Be4As2O(100) surface (#122)
functional: r2SCAN+rVV10
E_vac − E_VBM: 4.8 eV

MgZn2N2 (#164)
functional: r2SCANh
theoretical electronic band gap: 1.4 eV

K2BaAu4(001) surface (#71)
functional: r²SCAN
γ_surf: 0.1 J/m²

CaZnF4 (#88)
functional: r2SCAN+rVV10
magnetic moment per atom: 0.0 μ_B/atom

CuBeAlSiPN5 (#20)
functional: r²SCAN
ΔHf: -1.0 eV per atom

Sr2Pt2Al (#43)
functional: r²SCAN
magnetic moment per atom: 0.0 μ_B/atom

LaTh2ON3 (#62)
functional: r2SCAN+rVV10
G-modulus: 56 GPa
E: 147 GPa

Na2LiTl3Cu2In2S10 (C2)
functional: r²SCAN
ΔHf: -0.7 eV per atom

LaO(O2) (P-4m2), (001) surface
functional: r²SCAN
E_vac − E_VBM: 5.4 eV

CaPt2In7 (#139)
functional: r²SCAN
volume: 23 Å³ per atom

BaPt4 (#166)
functional: revTPSS
ΔHf: -0.5 eV per atom

V2SiO5 (#2)
functional: r2SCAN+U
ΔHf: -2.7 eV per atom

V5Ag (#129)
functional: r²SCAN
magnetic moment per atom: 0.0 μ_B/atom

Sc2AlSiSe4 (#164)
functional: HSE06
theoretical minimum direct band gap: 1.91 eV
theoretical fundamental gap including spin–orbit effects: 1.38 eV
volumetric mass density: 3.50 g/cm^3
energy above the convex hull of competing phases: 151 meV atom⁻¹

NaTi2(AsO4)3 (R-3c)
functional: r²SCAN
volume: 14 Å³ per atom

Ba4TiBi4 (P-421c), (101) surface
functional: r2SCAN+rVV10
γ_surf: 0.5 J/m²

Ag4ZnGa3O8 (R-3m)
functional: r²SCAN
ΔHf: -1.3 eV per atom

InAl2As3 (#36)
functional: r2SCAN+rVV10
ΔHf: -0.5 eV per atom

LiAlSi2As4 (#112)
functional: r²SCAN
B0: 66 GPa

SrMg3Pt2 (#191)
functional: r²SCAN
B0: 68 GPa

ScAl13As14 (R3)
functional: RPBE
H adsorption energy (RPBE): 0.71 eV

AgCuIn2Te4(001) surface (#121)
functional: r2SCAN+rVV10
γ_surf: 0.5 J/m²

BP (P42/mnm)
functional: HSE06
theoretical electronic band gap: 1.1 eV
experimental value: BP (F-43m): band gap 2.0 eV (298 K)

Cu2Mn2Mo3O12 (#19)
functional: r2SCAN+U
theoretical minimum direct band gap: 1.18 eV